{"compound": "RhSi₂O(PO₄)₃", "space_group": "P321, No. 150", "method": "r²SCAN + spin-orbit coupling", "valence-band spin-splitting energy [meV]": 0.00, "conduction band spin-splitting energy [meV]": 1}
{"compound": "NaSb2F7·H2O", "space_group": "P21/c", "method": "r²SCAN + spin-orbit coupling", "valence-band spin-splitting energy [meV]": 0.00, "k-linear spin-splitting coefficient of the valence band [eV Å]": 0.00, "conduction band spin-splitting energy [meV]": 0.00, "spin-splitting strength α in the conduction band [eV Å]": 0.00}
{"compound": "C₉H₈BrN₃O", "space_group": "P1̄, No. 2", "method": "r²SCAN + spin-orbit coupling", "valence-band spin-splitting energy [meV]": 0.00, "k-linear spin-splitting coefficient of the valence band [eV Å]": 0.00, "conduction band spin-splitting energy [meV]": 0.00, "spin-splitting strength α in the conduction band [eV Å]": 0.00}
{"compound": "Cs₃LaBi₂Se₆", "space_group": "C2/m, No. 12", "method": "r²SCAN + spin-orbit coupling", "valence-band spin-splitting energy [meV]": 0.00, "k-linear spin-splitting coefficient of the valence band [eV Å]": 0.00, "conduction band spin-splitting energy [meV]": 0.00, "spin-splitting strength α in the conduction band [eV Å]": 0.00}
{"compound": "Cs₂ZrCl₈", "space_group": "C2/m, No. 12", "method": "r²SCAN + spin-orbit coupling", "valence-band spin-splitting energy [meV]": 0.00, "k-linear spin-splitting coefficient of the valence band [eV Å]": 0.00, "conduction band spin-splitting energy [meV]": 0.00, "spin-splitting strength α in the conduction band [eV Å]": 0.00}
{"compound": "Tl₃Mg₂ZnF₉", "space_group": "P3̄m1, No. 164", "method": "r²SCAN + spin-orbit coupling", "valence-band spin-splitting energy [meV]": 0.00, "k-linear spin-splitting coefficient of the valence band [eV Å]": 0.00, "conduction band spin-splitting energy [meV]": 0.00, "spin-splitting strength α in the conduction band [eV Å]": 0.00}
{"compound": "Ba₂Mg₂As₂O", "space_group": "P6₃/mmc, No. 194", "method": "r²SCAN + spin-orbit coupling", "valence-band spin-splitting energy [meV]": 0.00, "k-linear spin-splitting coefficient of the valence band [eV Å]": 0.00, "conduction band spin-splitting energy [meV]": 0.00, "spin-splitting strength α in the conduction band [eV Å]": 0.00}
{"compound": "Sr2PdMoO6", "space_group": "C2/m", "method": "r²SCAN + spin-orbit coupling", "valence-band spin-splitting energy [meV]": 0.00, "k-linear spin-splitting coefficient of the valence band [eV Å]": 0.00, "conduction band spin-splitting energy [meV]": 0.00, "spin-splitting strength α in the conduction band [eV Å]": 0.00}